DFT results

Crystal; Space group; System; experimental value; Method; Remark; Result
H6AlO4I; #15; substitutional tellurium impurity at the iodine site, sublattice concentration 1/4; -; HSE06; -; "a-axis length 9.585 angstrom; unit cell dimension b 13.79 angstrom; length of lattice vector c 5.221 angstrom; mean distance between the dopant and its 6 nearest neighbours 2.648 angstrom; per-atom volume change ΔV/V0 -0.621 %"
TaFeGe; P-62m; Al substituting for Ge (next to 6 Fe and 3 Ta), 11.1% Al; -; HSE06; doubtful: the cells may be in different spin or electronic states, so their differences needn't come from the stated change; "density of states N(E) averaged over approximately EF ± 0.4 eV 0.503 states/eV per atom; total spin moment per cell 19.62 Bohr magnetons"
(10-10)-oriented Sc3Pd2Cu surface; #164; 8.0 Å thick; -; PBEsol; -; density of states N(E) averaged over approximately EF ± 0.2 eV 0.777 states/eV per atom
BaAuGe; -; (11-20)-oriented film, thickness ≈ 9 Å, indices referred to the ordered cell, Ca substituted for the outermost Ba; -; HSE06; -; WF 3.88 eV
Pt4NiCu4; #139; -; -; EAM (force field); -; bulk modulus B 186 GPa
(001)-oriented Sr3Pd2Ge4 surface; #12; 17.5 Å thick; -; HISS; -; density of states N(E) averaged over approximately EF ± 0.2 eV 0.265 states/eV per atom
Pd2P; Fm-3m; -; -; PET-OMAD-S (machine-learned potential); -; ΔHf -0.48 eV atom⁻¹
Si4CGe3; #115; substitutional arsenic impurity at the germanium site (site 1 of 2), sublattice concentration 1/12; -; r2SCAN; -; density of states N(E) averaged over approximately EF ± 0.4 eV 0.135 states/eV per atom
(10-11)-oriented InSnBr3 surface; #148; 12.8 Å thick; -; WC; doubtful: it includes the strain energy of another functional's geometry; surface energy per unit area 0.19 J/m2
CsTiSe2; #15; -; -; HSE06; -; calculated E_gap 1.89 eV
TaSnPtS6; #8; 2D form, 1 monolayer; -; HSE06; -; density of states N(E) averaged over approximately EF ± 0.2 eV 0.281 states/eV per atom
(100)-oriented Nb2Ni surface; #140; 6.2 Å thick; -; r2SCAN; -; density of states N(E) averaged over approximately EF ± 0.2 eV 1.344 states/eV per atom
β-chromium heminitride; #162; substitutional aluminum impurity at the chromium site, sublattice concentration 1/18; -; PET-OMat-S (machine-learned potential); -; substitution energy E_sub 0.30 eV
In5GaSe3S3; #8; 2D form, 2-layer; -; rev-vdW-DF2; -; VBM depth below vacuum 5.88 eV
(100)-oriented Ti4Fe surface; #87; 7.1 Å thick; -; PBEsol; -; density of states N(E) averaged over approximately EF ± 0.2 eV 1.460 states/eV per atom
Zr3AlN; -; (110)-oriented film, ca. 10 Å thick; -; LDA; -; calculated E_gap 0.00 eV
thallium trichlorostannate; #2; neutral interstitial tin, 30-atom supercell, referenced to the pure elements; -; LDA; -; energy of formation 1.55 eV
Ta4Ru3RhGa2Al2; #44; -; -; HISS; doubtful: the cell and its end members may not have kept one structure; alloy formation enthalpy from the P-6m2 parent compounds Ta2Rh2GaAl and Ta2Ru2GaAl -15.39 meV/atom
ZrSe2I2; #12; 2D form, 4-layer; -; SCAN+rVV10; -; conduction band minimum below the vacuum level 4.50 eV
ilmenite NiTiO3; R-3; -; ordered moment 2.2 μB (trigonal, for Ni, 4.2 K); LAK; not the ground state; largest atomic spin magnetic moment 1.680 Bohr magnetons
Ge3Si; Pmc21; -; -; HSE06; -; "calculated maximum gap around the Fermi energy 0.743 eV; calculated energy separation between the highest filled and lowest empty states 0.743 eV"
YZnSn; P63/mmc; Bi substituting for Sn, 1 in 12; -; N12; doubtful: it includes the strain energy of another functional's geometry; substitution energy E_sub 0.61 eV
(10-10)-oriented Y3IrNi2Al3 surface; #189; 12.1 Å thick; -; BLYP; doubtful: it includes the strain energy of another functional's geometry; surface energy per unit area 1.26 J/m2
Ni6In2BiSb; P-6m2; neutral C interstitial, 30-atom cell; -; r2SCAN+SOC; -; density of states N(E) averaged over approximately EF ± 0.4 eV 0.538 states/eV per atom